transition-state theory on optB88-vdW//r²SCAN+rVV10 (no better than guessing on published processes) run on bare Ru(0001) vs. methylated a-SiO₂ as a SiOCH model (2.8 nm⁻² Si-CH₃, 1.4 nm⁻² OH), initial uptake of bis(cyclopentadienyl)ruthenium after the inhibitor trimethoxy(propyl)silane (100 Pa; a layer with a one-molecule gap in each cell wherever it stays), precursor at 10 Pa (remark: r2SCAN+rVV10 missed its lab check on sticking probabilities; first steps on ideal surfaces, not a film's selectivity; one patch of a glass that a learned potential made; the slab may have a lower form; this approach missed its lab check on selectivity; uptake on Ru(0001) is rough; uptake on SiOCH may be too low) finished: lg of the substrate-to-substrate uptake rate ratio, Ru(0001) divided by SiOCH, T = 250 °C = 13.3, lg of the substrate-to-substrate uptake rate ratio, Ru(0001) divided by SiOCH, T = 350 °C = 10.6